| Compound | Space group | Case | Theory | Remark | Result |
|---|---|---|---|---|---|
| AlN(10-10), with one NH2 on each top Al and one H on each top N | - | reaction N-AlMeCl* + NH2 → N-AlCl(CH2)* + NH3 (hydrogen abstraction by a radical; following N-H* + AlMe2Cl → N-AlMeCl* + CH4; the grafted Al is bonded to one N and one NH2 of the surface), 0.93 nm² cell | r2SCAN+rVV10 | - | ZPVE correction to ΔE‡ referenced to the adsorbed reactants -0.05 eV; ZPE correction to the TS energy (relative to separated reactants) -0.01 eV; ZPE correction to the reaction energy from separated reactants to separated products 0.06 eV |
| Si-for-Ni substitution at the (101) twin interface in MnP-type NiSi | - | one antisite atom per 1.01 nm² | PBEsol | not checked against measurements; the antisite atom relaxes over 1 Å off that site | solute binding energy at the most stable site relative to a substitutional site in bulk NiSi, negative if bound -1.85 eV |
| SiHFI + F⁺ + 2e⁻ channel in the electron ionization of gas-phase SiHF₂I | - | - | ωB97M-V//ωB97X-D3(BJ) | not checked against measurements | 0 K thermochemical threshold energy 24.11 eV |
| Si(100)-2×1 fully terminated by H–Si–Si–H dimers | - | reaction Si-H* + SiH3(NSi2H6) → Si-NSi2H6* + SiH4 (ligand's swap with surface hydrogen), calculated in a cell of 1.18 square nanometers | HSE06-D3(BJ)//r2SCAN+rVV10 | not checked against measurements; the saddle covers only part of the step | Ea (from the adsorbed state) 1.54 eV; TS energy relative to isolated reactants 0.90 eV; reverse barrier from the adsorbed products 1.48 eV; overall Ea (max. rise from any state to a later state, incl. desorption) 1.54 eV |
| the gas-phase ion-pair formation e⁻ + ICl → I⁺ + Cl⁻ + e⁻ | - | - | r2SCAN-D4//ωB97X-D3(BJ) | not checked against measurements | 0 K thermochemical threshold energy 8.92 eV |
| amorphous Ga-Zn oxide (Ga:Zn = 1:1) | - | O atom (bonded to 1 Ga and 3 Zn; 3.03 Å from the defect) at an O vacancy holding two H (charge 0; as two H on metals; the missing O was bonded to 2 Ga and 2 Zn; nearest metals Ga at 1.9 Å, Zn at 2.3 Å, Zn at 2.7 Å, Zn at 3.0 Å and Ga at 3.0 Å) | HSE06 on r2SCAN geometries | such values missed their lab check; a learned potential made the glass | ¹⁷O NMR quadrupolar coupling parameter C_Q 1.98 MHz |
| dissociation of adsorbed SiClF₃ into SiF₃* and Cl* on Si-terminated Mo₃Si(110) | - | - | r2SCAN+rVV10//rev-vdW-DF2 | not checked against measurements | reaction energy with each species adsorbed separately -0.60 eV |
| amorphous indium gallium zinc oxide with an atomic ratio of In:Ga:Zn = 4:1:1 | - | 12 non-hydroxyl O atoms (those within 4 Å of the defect) at interstitial H (charge -1; as a hydroxyl; nearest metals In at 2.4 Å, Zn at 2.5 Å, In at 2.5 Å, In at 2.8 Å and In at 2.9 Å) | r2SCAN | not checked against measurements; a learned potential made the glass; metals trap two of the electrons, and in HSE06 such forms are almost never as stable as charge +1; includes a lasting rearrangement of the glass; without the cell's charged background, about 0.2 eV higher per unit of positive charge | average O 1s XPS binding-energy shift (initial-state approximation, referenced to the same atoms without the defect) -0.20 eV |
| 4H-SiC | P63mc | P on C's site next to a vacancy of Si, on the hexagonal site of C and the quasi-cubic site of Si, net spin 1 μB at charge -2 and 0 μB at charge -3, in a metastable form at charge -3 | HISS | the same atoms are lower as another defect; such values missed their lab check | Franck–Condon energy EFC in final charge state -2, from the ground-state geometry of initial charge state -3 0.41 eV; Huang–Rhys factor S for relaxation in charge state -2 from the geometry of charge state -3 5.7; effective phonon frequency ħΩ for charge state -2 in the -2/-3 configuration coordinate diagram 65 meV; Franck–Condon energy EFC in final charge state -3, from the ground-state geometry of initial charge state -2 0.41 eV; Huang–Rhys factor S for relaxation in charge state -3 from the geometry of charge state -2 5.6; effective phonon frequency ħΩ for charge state -3 in the -2/-3 configuration coordinate diagram 67 meV |
| Al | - | vacancy-assisted diffusion of substitutional Mg on Al sites, path: the lowest for long-range travel | r2SCAN | - | diffusion energy barrier 0.71 eV |
| gaseous Zn(Me-amd)2 | - | name: bis(N,N'-dimethylacetamidinato)zinc | PBE0-D3(BJ)//ωB97X-D3(BJ) | not checked against measurements; the ion is at best metastable | AEA (anion rearranges) -0.38 eV; anion VDE (rearranged anion structure) 1.35 eV |
| amorphous In-Ga oxide (In:Ga = 1:2) | - | In atom (bonded to 5 O; 3.31 Å from the defect) at an O vacancy (charge 0; the missing O was bonded to 1 In and 2 Ga; nearest metals Ga at 1.6 Å, Ga at 1.7 Å, In at 2.2 Å, In at 3.3 Å and Ga at 3.5 Å) | LAK on r2SCAN geometries | such values missed their lab check, which had only other elements; a learned potential made the glass | QCC C_Q for In-115 -179 MHz |